Formula  Space group  Functional  Result
MgZrInAl  Pmmm  r2SCAN meta-GGA  average Mg Bader charge 1.49 e; average Zr Bader charge 0.73 e; average In Bader charge -1.38 e; average Al Bader charge -0.85 e
TlSrBr3  P21/m  r²SCAN+rVV10 shifted to the HSE06 gap  direct absorption edge (α = 1 μm⁻¹) 4.74 eV; computed energy difference ΔE (absorption onset minus band gap) 0.34 eV; direct absorption edge (α = 10 μm⁻¹) 5.14 eV; linear absorption coefficient (direct transitions, 589 nm) 0.00 per μm; maximum theoretical PV efficiency for a 0.5-micrometer-thick absorber (direct absorption only) 0.0 %
tetragonal Ni5Cu2Sb  I4/mmm  r2SCAN meta-GGA  CIELAB lightness L* 83; redness (a*) 0.00; color parameter b* 8; CIELAB chroma C* 8
monoclinic BaNd2Mo4O16  C2/c  r2SCAN meta-GGA  C46 3.1 GPa
trigonal KCoScF6  P312  r²SCAN+U  E_hull 44 meV atom⁻¹; mass per unit volume 2.95 g/cc
Cs3Re2OCl10  I4/mmm  r²SCAN+rVV10  Cs 5p orbital occupancy per atom 6.0; mean energy of the filled cesium 5p states measured from the valence band edge -7.31 eV; Re 5d orbital occupancy per atom 4.8; mean energy of the filled rhenium 5d states measured from the valence band edge -3.67 eV; O 2p orbital occupancy per atom 4.6; mean energy of the filled oxygen 2p states measured from the valence band edge -5.84 eV
IrP4  P21/c  r2SCAN meta-GGA  Ir 5d orbital occupancy per atom 7.9; occupied Ir 5d band center relative to the Fermi level -4.26 eV; P 3p orbital occupancy per atom 3.4; occupied P 3p band center relative to the Fermi level -5.72 eV
tetragonal WMoSi4  P4/mmm  r2SCAN meta-GGA  interband contribution to ε2 at 0.5 eV 2.4; interband contribution to ε2 at 0.75 eV 2.0; interband contribution to ε2 at 1 eV 2.6; interband contribution to ε2 at 1.25 eV 4.0; interband contribution to ε2 at 1.5 eV 7.0; interband contribution to ε2 at 2 eV 7.1
monoclinic Y2Co2Ru  C2/c  r2SCAN meta-GGA  C44 41.8 GPa; C55 50.4 GPa; C66 29.6 GPa; C15 -18.2 GPa; C25 9.7 GPa; C35 -11.3 GPa
monoclinic FeCrV4O12  C2  r²SCAN+U  G-modulus 40.3 GPa; Young's modulus of elasticity 102 GPa; lateral contraction ratio ν 0.26; mass per unit volume 3.55 g/cc; bulk modulus 67.6 GPa; elastic anisotropy (universal index) 0.55
orthorhombic AgAu10Ga2  Fmmm  r2SCAN meta-GGA  mean Ag Bader volume 19.8 Å3; mean Au Bader volume 20.4 Å3; mean Ga Bader volume 11.0 Å3
orthorhombic Ti3VO8  C222  HSE06 hybrid DFT  maximum absolute local magnetic moment on V (atomic-sphere integration) 0.78 Bohr magnetons